First-principles data

PBE predicts that SnSiO₄ (No. 3) has an average bond length from Si to its 4 closest atoms of 1.640 Å.
PBEsol predicts that SnHfSiO₆ (No. 3) has an average bond length from Si to its 4 closest atoms of 1.626 Å and an average bond length from Hf to its 4 closest atoms of 1.930 Å.
PBEsol gives Ge₆SnSi (No. 6) an average bond length from Si to its 4 closest atoms of 2.449 Å and an average bond length from Sn to its 4 closest atoms of 2.590 Å.
PBEsol predicts that Ge₃Sn₂SiN₈ (No. 5) has an average bond length from Si to its 4 closest atoms of 1.759 Å and an average bond length from Sn to its 4 closest atoms of 2.038 Å.